{"formula": "LaPtZn2Si", "sg": "Imm2", "xc": "DFT-r2SCAN", "mean Bader charge (La) [e]": 1.58, "mean Bader charge (Pt) [e]": -1.43, "mean Bader charge (Zn) [e]": -0.02, "mean Bader charge (Si) [e]": -0.10}
{"formula": "ScAg3F6", "sg": "P6322, hexagonal", "xc": "DFT-r2SCAN", "mean Bader charge (Ag) [e]": 0.78, "mean Bader charge (Sc) [e]": 2.24, "mean Bader charge (F) [e]": -0.76}
{"formula": "AgGa14Al", "sg": "P4/mmm", "xc": "DFT-r2SCAN", "mean Bader charge (Ag) [e]": -0.20, "mean Bader charge (Ga) [e]": -0.03, "mean Bader charge (Al) [e]": 0.65}
{"formula": "RbHIF7", "sg": "P-1", "xc": "DFT-r2SCAN", "mean Bader charge (Rb) [e]": 0.94, "mean Bader charge (H) [e]": 0.74, "mean Bader charge (I) [e]": 3.19, "mean Bader charge (F) [e]": -0.70}
{"formula": "WLuO4Cl", "sg": "P-1, triclinic", "xc": "DFT-r2SCAN", "mean Bader charge (Lu) [e]": 2.29, "mean Bader charge (W) [e]": 3.01, "mean Bader charge (O) [e]": -1.14, "mean Bader charge (Cl) [e]": -0.75}
{"formula": "Ni3Rh3Se8", "sg": "R-3m", "xc": "DFT-r2SCAN", "mean Bader charge (Ni) [e]": 0.43, "mean Bader charge (Rh) [e]": 0.32, "mean Bader charge (Se) [e]": -0.28}
{"formula": "Sn6Rh4Y", "sg": "I-42m, tetragonal", "xc": "DFT-r2SCAN", "mean Bader charge (Y) [e]": 1.75, "mean Bader charge (Rh) [e]": -0.95, "mean Bader charge (Sn) [e]": 0.34}
{"formula": "V2TiO4", "sg": "Fd-3m, cubic", "xc": "r2SCAN+U", "mean Bader charge (Ti) [e]": 2.24, "mean Bader charge (V) [e]": 1.56, "mean Bader charge (O) [e]": -1.34}
{"formula": "SnIn2Au8", "sg": "Immm, orthorhombic", "xc": "DFT-r2SCAN", "mean Bader charge (Au) [e]": -0.32, "mean Bader charge (In) [e]": 0.90, "mean Bader charge (Sn) [e]": 0.79}
{"formula": "RhPS4", "sg": "P-1", "xc": "r2SCAN+rVV10", "mean Bader charge (Rh) [e]": 0.61, "mean Bader charge (P) [e]": 1.60, "mean Bader charge (S) [e]": -0.55}
{"formula": "Ir7Ni3", "sg": "C2/m, monoclinic", "xc": "DFT-r2SCAN", "mean Bader charge (Ni) [e]": 0.37, "mean Bader charge (Ir) [e]": -0.16}
{"formula": "Mo8WTa2", "sg": "C2/m, monoclinic", "xc": "DFT-r2SCAN", "mean Bader charge (Ta) [e]": 0.47, "mean Bader charge (W) [e]": -0.14, "mean Bader charge (Mo) [e]": -0.10}
{"formula": "MgCa3Br2Cl6", "sg": "C2/m, monoclinic", "xc": "r2SCAN+rVV10", "mean Bader charge (Ca) [e]": 1.59, "mean Bader charge (Mg) [e]": 1.75, "mean Bader charge (Br) [e]": -0.77, "mean Bader charge (Cl) [e]": -0.83}
{"formula": "Bi3Y6As2Te", "sg": "C2/m, monoclinic", "xc": "r2SCAN+rVV10", "mean Bader charge (Y) [e]": 1.74, "mean Bader charge (Bi) [e]": -1.69, "mean Bader charge (As) [e]": -1.94, "mean Bader charge (Te) [e]": -1.46}
{"formula": "alpha-ZrNCl", "sg": "Pmmn", "xc": "r2SCAN+rVV10", "mean Bader charge (Zr) [e]": 2.40, "mean Bader charge (N) [e]": -1.70, "mean Bader charge (Cl) [e]": -0.70}
{"formula": "MnCaBa2N4", "sg": "Pbca, orthorhombic", "xc": "DFT-r2SCAN", "mean Bader charge (Ba) [e]": 1.41, "mean Bader charge (Ca) [e]": 1.47, "mean Bader charge (Mn) [e]": 1.55, "mean Bader charge (N) [e]": -1.46}
{"formula": "Ta2AlO6", "sg": "P42/mnm, tetragonal", "xc": "DFT-r2SCAN", "mean Bader charge (Al) [e]": 2.60, "mean Bader charge (Ta) [e]": 2.85, "mean Bader charge (O) [e]": -1.38}
{"formula": "Co12Er2P7", "sg": "P-6, hexagonal", "xc": "DFT-r2SCAN", "mean Bader charge (Er) [e]": 1.64, "mean Bader charge (Co) [e]": 0.12, "mean Bader charge (P) [e]": -0.67}
{"formula": "GaInBi2O6", "sg": "P21/c, monoclinic", "xc": "DFT-r2SCAN", "mean Bader charge (Bi) [e]": 1.94, "mean Bader charge (In) [e]": 1.94, "mean Bader charge (Ga) [e]": 2.00, "mean Bader charge (O) [e]": -1.30}
{"formula": "Cu2Li3Ge2", "sg": "R-3m, rhombohedral", "xc": "DFT-r2SCAN", "mean Bader charge (Li) [e]": 0.85, "mean Bader charge (Cu) [e]": -0.45, "mean Bader charge (Ge) [e]": -0.83}
{"formula": "ZnBa3Ge2O8", "sg": "P-3m1, trigonal", "xc": "DFT-r2SCAN", "mean Bader charge (Ba) [e]": 1.60, "mean Bader charge (Zn) [e]": 1.42, "mean Bader charge (Ge) [e]": 2.37, "mean Bader charge (O) [e]": -1.37}
{"formula": "SnZn2AuBa", "sg": "I4mm, tetragonal", "xc": "DFT-r2SCAN", "mean Bader charge (Ba) [e]": 1.29, "mean Bader charge (Au) [e]": -1.04, "mean Bader charge (Zn) [e]": 0.13, "mean Bader charge (Sn) [e]": -0.50}
{"formula": "C14H12CdN6O2S2", "sg": "P21/c, monoclinic", "xc": "r2SCAN+rVV10", "mean Bader charge (Cd) [e]": 1.26, "mean Bader charge (C) [e]": 0.44, "mean Bader charge (O) [e]": -1.26, "mean Bader charge (N) [e]": -1.35, "mean Bader charge (H) [e]": 0.24, "mean Bader charge (S) [e]": 0.14}
{"formula": "Sc16O15", "sg": "R-3m, rhombohedral", "xc": "DFT-r2SCAN", "mean Bader charge (Sc) [e]": 1.51, "mean Bader charge (O) [e]": -1.60}